{"formula": "CsTaB2O6", "sg": "#166", "case": "temperature: 300", "xc": "Boltzmann equation in PET-MAD, on a structure that the potential relaxed and DFT didn't", "proportion of lattice thermal conductivity due to interband phonon tunnelling at room temperature (Boltzmann transport, machine-learned interatomic potential) [%]": 18, "relative weight of the four-phonon channel in the scattering of phonons that carry heat, from MLIP-based Boltzmann transport at room temperature [%]": 25, "phonon mean-free-path at a normalised accumulated thermal conductivity of 0.5 at room temperature (Peierls–Boltzmann equation, ML interatomic potential) [nm]": 2.6}